CuPdP$_{2}$O$_{7}$ [C2/c, no. 15], Cu_Pd + Pd_Cu antisite pair, charge: 0 | DFT (r2SCAN) | swap energy ΔE$_{swap}$ for two nearby atoms: 0.24 eV
majindeite (Mg$_{2}$Mo$_{3}$O$_{8}$), Mg_Mo + Mo_Mg antisite pair, charge: 0 | r2SCAN+U | swap energy ΔE$_{swap}$ for two nearby atoms: 0.73 eV